First-principles data

La4Ir (I41/amd), (112) surface
functional: DFT-r2SCAN
work function Φ: 2.6 eV

tetragonal Ir₂Zr₂Ca (001) (I4/mmm, #139)
functional: DFT-r2SCAN
work function Φ: 2.2 eV

CaGe (Cmcm), (010) surface
functional: r²SCAN+rVV10
work function Φ: 2.1 eV

orthorhombic AuSc₂ (013) (Pnma, #62)
functional: DFT-PBEsol
work function Φ: 3.6 eV

cubic ZnPtTb₂ (211) (Fm3̄m, #225)
functional: DFT-r2SCAN
work function Φ: 3.1 eV

tetragonal Ti₃Si (111) (P4₂/n, #86)
functional: DFT-r2SCAN
work function Φ: 3.7 eV

trigonal Hf₆CO (101̄0) (P3̄1c, #163)
functional: DFT-r2SCAN
work function Φ: 3.3 eV

orthorhombic TiSc₂N (105) (Immm, #71)
functional: r²SCAN+rVV10
work function Φ: 3.0 eV

rhombohedral HfCaSb₂ (101̄4) (R3̄m, #166)
functional: DFT-r2SCAN
work function Φ: 4.1 eV

Ca7Ge3N2 (I4/mmm), (210) surface
functional: DFT-r2SCAN
work function Φ: 2.3 eV

LaPt2Zn4 (P42/mnm), (701) surface
functional: DFT-r2SCAN
work function Φ: 3.6 eV

orthorhombic Sn₄Ag₄Ba₃ (107) (Immm, #71)
functional: DFT-r2SCAN
work function Φ: 3.5 eV

orthorhombic IrSr₂Si (201) (Pnma, #62)
functional: DFT-r2SCAN
work function Φ: 2.9 eV

orthorhombic TcNb₂Zr (010) (Immm, #71)
functional: DFT-r2SCAN
work function Φ: 4.4 eV

monoclinic Pd₄B (241̄) (C2/c, #15)
functional: RPBE
work function Φ: 4.8 eV

tetragonal W₃Si₄ (103) (I4/mmm, #139)
functional: DFT (LDA)
work function Φ: 5.1 eV

Hf2Zr3N4 (C2/m), (10-3) surface
functional: DFT-r2SCAN
work function Φ: 2.8 eV

tetragonal W₂Ta₃ (110) (I4/mmm, #139)
functional: DFT-r2SCAN
work function Φ: 4.8 eV

hexagonal GaNb₄C₂ (101̄1) (P6₃/mmc, #194)
functional: DFT-r2SCAN
work function Φ: 3.9 eV

cubic Ir₄Na₃Ge₄ (110) (I4̄3m, #217)
functional: DFT-PBEsol
work function Φ: 3.4 eV

VNi2Ir (P4/mmm), (212) surface
functional: DFT-r2SCAN
work function Φ: 4.8 eV

B2 NiMn (111) (Pm3̄m, #221)
functional: DFT-r2SCAN
work function Φ: 4.0 eV

tetragonal Pr₃Si₂ (301) (P4/mbm, #127)
functional: DFT-r2SCAN
work function Φ: 3.0 eV

tetragonal InTh₂ (111) (I4/mcm, #140)
functional: r²SCAN+rVV10
work function Φ: 3.5 eV

D019 Ir₃W (202̄1)
functional: DFT-PBEsol
work function Φ: 5.3 eV

tetragonal TiZr₄SiSb₂ (100) (I4/mcm, #140)
functional: DFT-r2SCAN
work function Φ: 4.0 eV

tetragonal RhLa₁₆Si₁₁ (100) (P4̄, #81)
functional: DFT-r2SCAN
work function Φ: 2.3 eV

tetragonal In₂Ca₄N (100) (I4₁/amd, #141)
functional: DFT-r2SCAN
work function Φ: 3.0 eV

YIrSi (P213), (201) surface
functional: DFT-r2SCAN
work function Φ: 4.0 eV

orthorhombic FeWB (101) (Pnma, #62)
functional: DFT-r2SCAN
work function Φ: 4.5 eV

trigonal Sn₆NiBa₂ (0001) (P3̄m1, #164), non-spin-polarized
functional: DFT-r2SCAN
work function Φ: 3.3 eV

SrCu2Ga (R-3m), (10-17) surface
functional: r²SCAN+rVV10
work function Φ: 3.3 eV